SnGeSSe3, Al-on-Ge substitution (Al_Ge) in a sheet, 25% Al doping / DFT-LDA (remark: doubtful) / net μ_spin per cell: 0.000 μ_B / largest on-site spin moment: 0.000 μ_B
HfSSe (P3m1), isolated sheet, N = 4 layers / DFT (PBE) (remark: doubtful) / E_vac − E_CBM: 5.18 eV
In3Ga3Se5Te (Cm) / PBE+D3(BJ) / formation enthalpy: -0.47 eV atom⁻¹
(001) rocksalt titanium mononitride surface (Fm-3m), 10.5 Å thick layer / PET-OMat-S (machine-learned potential) / specific surface energy: 1.13 J/m^2
MoC (molybdenum monocarbide) (F-43m), (110) face, 9.9 Å thick layer / DFT (PBEsol) / vacuum work function: 4.87 eV [experiment: MoC (phase not stated): work function 3.8 eV]
GaAlSb2 (R3m), (11-20) surface, 8.7 Å film / PBE+D3(BJ) / calculated bandgap: 0.62 eV
(100) CuSeS surface (Pca21), 12.0 Å thick layer / WC (remark: doubtful: it includes the strain energy of another functional's geometry) / specific surface energy: 0.38 J/m^2
Ti3Pt2NiGe3 (I-4m2) / DFT (PBE) / formation enthalpy: -0.79 eV atom⁻¹